A C atom (in C4H11O3Ti; bonded to 2 H, O and C; one of 2 alike) of the adsorbed product of the step O-Ti(OEt)3* + H2O → O-Ti(OH)(OEt)2* + EtOH (earlier: Ti(OEt)4 monomer binds at O-H and loses OEt as EtOH) on hydroxylated anatase TiO₂(001) at a terminal OH coverage of 4.7 nm⁻² (coverage 0.78 per nm²) was studied in r2SCAN+rVV10 (remark: the real surface's full reconstruction is left out; the product may have lower forms), where its C-H bond distance equals 1.10 angstrom, its C-O bond distance equals 1.41 angstrom, its interatomic distance between bonded C atoms equals 1.51 angstrom and its height h above the top non-H atom of the adsorbate-free slab equals 2.9 angstrom. A C atom (in CH5OSi; bonded to 3 H and Si) of the adsorbed product of the step O-SiHMe(OEt)* + H2O → O-SiHMe(OH)* + EtOH (earlier: SiHMe(OEt)2 binds at O-H and loses OEt as EtOH) on amorphous SiO₂ with a surface OH density of 4.1 nm⁻² (coverage 0.69 per nm²) was studied in r2SCAN+rVV10 (remark: one small patch, and a learned potential made the glass; the surface is metastable, as it has a lower form; the product may have lower forms), where its C-H bond distance equals 1.09 angstrom, its C-Si bond distance equals 1.83 angstrom and its height h above the top non-H atom of the adsorbate-free slab equals 1.9 angstrom. Within r2SCAN+rVV10, a C atom (in C2H5OZn; bonded to 2 H, O and C) of the adsorbed product of the step O-ZnEt* + H2O2 → O-Zn(OEt)* + H2O (earlier: ZnEt2 binds at O-H and loses Et as C2H6) on hydroxylated (0001) surface of wurtzite ZnO with 5.6 bridging OH groups per nm² (coverage 0.92 per nm²) (remark: the slab has an unscreened polarization field; the product may have lower forms) is found to have a C-H bond distance of 1.10 angstrom, a C-O bond distance of 1.41 angstrom, an interatomic distance between bonded C atoms of 1.51 angstrom and a height h above the top non-H atom of the adsorbate-free slab of 1.4 angstrom. A C atom (in C3H9Si; bonded to 3 H and Si; one of 3 alike) of the adsorbed product of the step O-H* + SiMe3(NMe2) → O-SiMe3* + HNMe2 on hydroxylated monoclinic ZrO₂(001) surface (7.5 bridging OH/nm²) (coverage 0.93 per nm²) was studied in r2SCAN+rVV10 (remark: the product may have lower forms), where its C-H bond distance equals 1.09 angstrom, its C-Si bond distance equals 1.87 angstrom and its height h above the top non-H atom of the adsorbate-free slab equals 2.3 angstrom.